Calculated properties

| Compound | Symmetry | System | Theory | Remark | Result |
|---|---|---|---|---|---|
| TaZrHf<sub>2</sub>O<sub>8</sub> | Amm2, orthorhombic | under uniaxial strain of -4.5% in the [010] direction | DFT (r2SCAN) | doubtful: the average over energy may be far from the value at the Fermi level itself, and can even change the other way | density of states N(E) averaged over approximately E<sub>F</sub> ± 0.4 eV 0.309 states/eV per atom |
| Cu3Se2 | P-421m | +2.25% biaxial strain in the (001) plane | DFT-PBEsol | - | computed energy gap 0.00 eV |
| SnSi<sub>2</sub>O<sub>6</sub> | C222, orthorhombic | same cell size and shape as GeSi<sub>2</sub>O<sub>6</sub> | WC | - | computed smallest direct gap 3.423 eV |
| 8H-ZnS | - | under uniaxial strain of -1.5% in the [0001] direction | SevenNet-0 (machine-learned potential) | - | strain energy 1.479 meV/atom; longitudinal stress in uniaxial tension (+) or compression (−) -1.541 GPa |